{"formula": "H2PSU2", "sg": "P-3m1", "xc": "r2SCAN", "formation energy [eV per atom]": -1.2}
{"formula": "Ge2IrNi", "sg": "Pmc21", "xc": "r2SCAN", "formation energy [eV per atom]": -0.3}
{"formula": "Ag3Ca4Zn", "sg": "Pmm2", "xc": "r2SCAN", "formation energy [eV per atom]": -0.3}
{"formula": "C32H30Cl2N6Pd", "sg": "C2", "xc": "r2SCAN+rVV10", "formation energy [eV per atom]": 0.0}
{"formula": "As2SbSeY4", "sg": "P2/m", "xc": "r2SCAN+rVV10", "formation energy [eV per atom]": -1.8}
{"formula": "IrNa2O6Tl2", "sg": "C2/m", "xc": "r2SCAN", "formation energy [eV per atom]": -1.1}
{"formula": "ScCuSi", "sg": "Pnma", "xc": "r2SCAN", "formation energy [eV per atom]": -0.7}
{"formula": "As2CoMn", "sg": "Pmc21", "xc": "r2SCAN", "formation energy [eV per atom]": -0.3}